GGA-PBE gives Mg₂GeSiO₆ (R3, No. 146) (ordered R3 structure with 12% unlike-atom pairs) a calculated density of 4.178 g cm⁻³, a mean nearest-neighbour (NN) spacing of 1.833 Å, a lattice constant a of 4.995 Å and a c-axis length of 27.07 Å.